Computed values

RPBE on rescaled r2SCAN geometries run on tetragonal CuAl2 [I4/mcm], freestanding 1.41-nm-thick (110)-oriented thin film, 13 atomic layers, symmetric Al termination, as-cut d_12 = 1.35 Å to the subsurface Al layer (remark: not checked against measurements) finished: energy per atom relative to the bulk crystal at 0 K (excess atoms referenced to Al metal) = 0.126 eV per atom, E_excess/A_nominal at 0 K (surplus atoms vs. metallic Al) = 0.95 J m-2
r2SCAN run on hexagonal Os [P63/mmc], unsupported nanowire of diameter 1.16 nm with its axis along [10-10], made, 36 atoms per unit cell (remark: not checked against measurements; magnetic here, unlike the bulk, perhaps spuriously) finished: formation energy per atom relative to the parent bulk crystal at 0 K = 1.219 eV per atom, surface excess energy based on nominal area at 0 K = 4.05 J m-2
PBEsol on rescaled r2SCAN geometries run on cubic Al3Sc [Pm-3m], unsupported nanowire of diameter 0.55 nm with its axis along [110], made, 8 atoms per unit cell, composition Al6Sc2 (remark: not checked against measurements) finished: formation energy per atom relative to the parent bulk crystal at 0 K = 1.209 eV per atom, surface excess energy based on nominal area at 0 K = 1.57 J m-2
RPBE on rescaled r2SCAN geometries run on orthorhombic TiSi2 [Fddd], freestanding 1.07-nm-thick (001)-oriented thin film, cell axes a, b, c in order of increasing length, number of atomic layers: 5 (remark: not checked against measurements) finished: formation energy per atom relative to the parent bulk crystal at 0 K = 0.293 eV per atom, surface excess energy based on nominal area at 0 K = 1.75 J m-2
PBEsol on rescaled r2SCAN geometries run on hexagonal TaN [P-6m2], freestanding 0.51-nm-thick (10-10)-oriented thin film, thickness: 4 atomic layers, surfaces: nonequivalent, top termination: Ta (remark: not checked against measurements) finished: formation energy per atom relative to the parent bulk crystal at 0 K = 0.789 eV per atom, surface excess energy based on nominal area at 0 K = 3.01 J m-2
RPBE on rescaled r2SCAN geometries run on cubic Al [Fm-3m], unsupported nanowire of diameter 0.59 nm with its axis along [111], made, 12 atoms per unit cell (remark: not checked against measurements; partly reconstructed from the ideal cut) finished: formation energy per atom relative to the parent bulk crystal at 0 K = 0.633 eV per atom, surface excess energy based on nominal area at 0 K = 0.91 J m-2
PBEsol on rescaled r2SCAN geometries run on NbP [I41md], free-standing 0.78 nm diameter [110] nanowire, 14 atoms per repeat, as Nb7P7 (remark: not checked against measurements) finished: formation energy per atom relative to the parent bulk crystal at 0 K = 1.206 eV per atom, surface excess energy based on nominal area at 0 K = 2.38 J m-2
PBEsol on rescaled r2SCAN geometries run on cubic IrAl [Pm-3m], unsupported nanowire of diameter 1.56 nm with its axis along [111], made, 74 atoms per unit cell, composition Al37Ir37 (remark: not checked against measurements) finished: formation energy per atom relative to the parent bulk crystal at 0 K = 0.528 eV per atom, surface excess energy based on nominal area at 0 K = 2.47 J m-2
PBEsol run on Co [Fm-3m], free-standing 0.4 nm thick (111) film, 2 atomic layers (remark: not checked against measurements) finished: formation energy per atom relative to the parent bulk crystal at 0 K = 0.776 eV per atom, surface excess energy based on nominal area at 0 K = 2.40 J m-2
r2SCAN run on Mo2N [I41/amd], free-standing 0.64 nm thick (100) film, 3 atomic layers (remark: not checked against measurements) finished: formation energy per atom relative to the parent bulk crystal at 0 K = 0.475 eV per atom, surface excess energy based on nominal area at 0 K = 2.03 J m-2
RPBE on rescaled r2SCAN geometries run on hexagonal Ru [P63/mmc], freestanding 0.68-nm-thick (11-20)-oriented thin film, 5 monolayers (remark: not checked against measurements) finished: formation energy per atom relative to the parent bulk crystal at 0 K = 0.788 eV per atom, surface excess energy based on nominal area at 0 K = 3.09 J m-2
PBEsol on rescaled r2SCAN geometries run on cubic NiSi2 [Fm-3m], freestanding 1.86-nm-thick (111)-oriented thin film, 18-atomic-layer slab, Si-terminated on both sides, unrelaxed spacing of 0.78 Å to the subsurface Ni layer (remark: not checked against measurements) finished: formation energy per atom relative to the parent bulk crystal at 0 K = 0.109 eV per atom, surface excess energy based on nominal area at 0 K = 1.25 J m-2